Ag<sub>5</sub>AlSn<sub>2</sub> (Pmm2, #25)
functional: r2SCAN meta-GGA
computed band-gap energy: 0.00 eV

GaCl (Cmcm)
functional: HSE06 hybrid DFT
computed band-gap energy: 1.97 eV

orthorhombic CaGe<sub>2</sub>O<sub>5</sub>
functional: r2SCANh
computed band-gap energy: 4.79 eV

KNaAgSbS<sub>4</sub> (I-4, #82)
functional: HSE06 hybrid DFT
computed band-gap energy: 2.19 eV

ZnBeTe<sub>2</sub> (P-4m2, #115)
functional: G0W0 with spin-orbit coupling
computed band-gap energy: 2.72 eV

Sr<sub>2</sub>GeO<sub>4</sub> (I4/mmm, #139)
functional: HSE06 hybrid DFT
computed band-gap energy: 4.65 eV

Ca<sub>2</sub>HgO<sub>2</sub>(O<sub>2</sub>) (C2/m, #12)
functional: r2SCAN meta-GGA
computed band-gap energy: 2.42 eV

Bi<sub>2</sub>TeO<sub>6</sub> (P2<sub>1</sub>2<sub>1</sub>2<sub>1</sub>, #19)
functional: HSE06 hybrid DFT
computed band-gap energy: 3.76 eV